Au2N2C2SO [Pm] (+1% biaxial strain in the (001) plane) was studied in TPSSh, where its theoretical E_g (direct) equals 3.058 eV.